First-principles data

| formula | method | remark | standard deviation over sites of the lowest single-hop barrier (charge +1, from H on metal to a hydroxyl) [eV] | standard deviation over sites of the lowest single-hop barrier (charge +1, H moves among the metals) [eV] |
|---|---|---|---|---|
| oxygen vacancy occupied by one hydrogen atom in amorphous InGaZnO$_{4}$ (quench rate 270 K/ps) | r2SCAN | a learned potential made the glass; not checked against measurements; in r2SCAN it would probably ionise first at some sites | 0.25 | 0.58 |